Calculated properties

- ordered BiSe0.2S0.8 (space group #71): DFT (LDA) lowest zone-center optical phonon frequency (negative if imaginary) -142.4 1/cm
- Pb3O4 (space group P42/mbc), +2% biaxial strain in the (100) plane: DFT (r2SCAN) effective mass of electrons 0.40 m0
- MgPb3S3Se (space group #160), +1.5% biaxial strain in the (0001) plane: AM05 E_strain 2.737 meV/atom, mean biaxial stress (tension positive) 1.255 GPa
- YZnIn (space group #194): PET-MAD-S 1.6 (machine-learned potential) bulk elastic modulus 66 GPa
- W3VS6Se2 (space group P3m1): HSEsol magnetization M 0.08 μ_B/atom
- MnPbSb2O8 (space group #65): hybrid DFT (HSE06) volume per atom 12.6 Å³/atom
- Sr2Cu2MgO2Se2 (space group #139), at 8 GPa: hybrid DFT (HSE06) effective mass of electrons 0.24 m0
- Sn3SiC (space group #46), at 1 GPa: DFT (r2SCAN) lattice constant a 2.936 Å, cell parameter along the b axis 5.675 Å, c lattice constant 24.41 Å, ρ_calc 6.471 g/cm³, mean distance to the closest neighbouring atom 2.325 Å, minimum first-shell distance around C 1.672 Å